Calculated properties

We ran r2SCAN+rVV10 on the reaction O-SiMe2(OMe)* + H2O → O-SiMe2(OH)* + MeOH (co-reactant's ligand exchange; following O-H* + SiMe2(OMe)2 → O-SiMe2(OMe)* + MeOH; the grafted Si is bonded to one O of the surface) on hydroxylated α-cristobalite SiO2(101) (single silanols, 4.9 OH/nm²) (1.63 nm² supercell) (remark: charges from the smooth valence density) and found that its Bader charge of the reacting Si atom at the transition state is 3.03 e.